Simulation summary

rhombohedral Sc$_{4}$NiIrCu$_{2}$ (R$\bar{3}$m, #166) by DFT (r2SCAN) => volume 16.5 Å³/atom
tetragonal SrCa$_{2}$B$_{18}$ (P4/mmm, #123) by DFT (r2SCAN) => interband ε2 (0.5 eV) 0.00, interband ε2 (0.75 eV) 0.00, interband ε2 (1 eV) 0.01, interband ε2 (1.25 eV) 0.02, interband ε2 (1.5 eV) 0.03, interband ε2 (2 eV) 0.15
tetragonal Na$_{5}$Au$_{3}$ (I4/mcm, #140) by DFT (r2SCAN) => calculated band gap 0.00 eV
rhombohedral Ti$_{7}$Sn$_{4}$ (R$\bar{3}$m, #166) by DFT (r2SCAN) => bulk modulus 104 GPa
Li₃Pb₂US₆ (C2/m) by DFT (r2SCAN) => mean electron effective mass 17.00 m_e
Y4Au9Al13 (P-6m2) by DFT (r2SCAN) => resistivity times mean free path along worst axis 29.5 ×10⁻¹⁶ Ω m²
triclinic ZnGa$_{3}$ON$_{3}$ (P1, #1) by DFT (r2SCAN) => hole mass (along a) 0.33 m_e, hole mass (normal to the ac plane) 2.5 m_e
rhombohedral Na$_{2}$LiNpBr$_{6}$ (R3, #146) by r2SCAN+rVV10 => magnetisation 0.16 T